DFT results

DFT (r2SCAN) gives an As substitutional on S (next to 2 Cd and 2 Zn) in ordered Cd₀.₂₅Zn₀.₇₅S₀.₅Se₀.₅ [Amm2, #38] (12.5% As doping) a lattice parameter a of 3.966 Å, a lattice constant b of 8.016 Å, a c of 11.43 Å, a mean dopant–neighbour distance over the 4 closest atoms of 2.477 Å and a ΔV_atom/V_atom of 0.699 %.
DFT (PBEsol) predicts that orthorhombic perovskite SrMoO₃ [Imma, #74] has a lattice parameter a of 5.585 Å, a lattice constant b of 7.898 Å, a c of 5.586 Å, a theoretical density of 6.243 g/cc, a mean NN distance of 2.131 Å and a mean bond length at the Mo site for 6-fold coordination of 1.975 Å. In experiments on SrMoO3 (cubic perovskite, Pm-3m), the density is 6.127 g/cm³ (theoretical density).
HSE06+D3 predicts that ScBi2SbSe6 [Cm] has a lattice parameter a of 19.67 Å, a lattice constant b of 4.012 Å, a c of 7.044 Å, a theoretical density of 6.364 g/cc, a mean NN distance of 2.745 Å and a conventional-cell β of 96.47 deg.
DFT (r2SCAN) gives In substituting for Sb in Zr6CuSb2 [P-62m] (16.7% In) a lattice parameter a of 7.756 Å, a c of 3.747 Å, a mean dopant–neighbour distance over the 9 closest atoms of 3.024 Å and a ΔV_atom/V_atom of 0.211 %.
DFT (r2SCAN) predicts that a Pt substitutional on Pd in PdAu₄Al [Amm2, #38] (1-in-6 replacement) has a lattice parameter a of 4.108 Å, a lattice constant b of 4.020 Å, a c of 11.99 Å, a mean dopant–neighbour distance over the 12 closest atoms of 2.862 Å and a ΔV_atom/V_atom of 0.090 %.
DFT (r2SCAN) gives InGa3AsSb3 [Pmm2] a lattice parameter a of 4.328 Å, a lattice constant b of 4.339 Å and a c of 12.25 Å.
DFT (PBEsol) gives a (100)-cut slab of SrIrNiSb₂ (~11 Å thick, indexed on the ordered crystal's axes) a lattice parameter a of 4.548 Å, a lattice constant b of 10.25 Å, a mean NN distance of 2.658 Å and a distance between the outermost atomic planes of 9.707 Å.
DFT (PBEsol) predicts that Cr₃GaC₂ [P6₃/mmc, #194] has a lattice parameter a of 2.861 Å and a c of 16.98 Å.